First-principles data

MgCdSe2 (space group No. 33) / GLLB-SC / calculated minimum direct gap minus fundamental gap from GLLB-SC 0.00 eV
MgSb2S4 (space group No. 62) / GLLB-SC / calculated minimum direct gap minus fundamental gap from GLLB-SC 0.00 eV